| crystal | symmetry | system | method | result |
|---|---|---|---|---|
| ZrMnPt2 intermetallic | I-4m2, tetragonal | parallel spins | DFT-LDA | magnetic moment 0.88 μB per atom |
| AgAuGa2Se4 (silver gold gallium selenide) | Fmm2, orthorhombic | - | PET-MAD-S 1.6 (machine-learned potential) | energy relative to the ordered I-4 structure 27.88 meV/atom |
| TiNb2NiCu6 intermetallic | P4mm, tetragonal | - | DFT-LDA | density of states within about 0.2 eV of the Fermi energy 0.800 states/eV per atom |
| In2Al4As5P | P3m1 | - | WC | calculated band gap 0.85 eV |
| NiPtBi3 intermetallic | P21/m, monoclinic | - | HSE12s | density of states within about 0.2 eV of the Fermi energy 0.426 states/eV per atom |
| TiAu4 intermetallic | I4/m, tetragonal | +1% (001) biaxial strain | PET-MAD-S 1.6 (machine-learned potential) | strain energy 0.938 meV/atom; average in-plane stress (tensile positive) 0.899 GPa |
| CdSn4Te5 (cadmium tin telluride) | I4/mmm, tetragonal | - | GGA-PBEsol | density of states within about 0.2 eV of the Fermi energy 0.149 states/eV per atom |
| Sc3SbIn2F14 | Imm2, orthorhombic | - | optB88-vdW | calculated direct band gap 3.949 eV |